{"formula": "ScZrN2", "sg": "R-3m", "xc": "r2SCAN", "resistivity at 300 K [μΩ cm]": 13.3}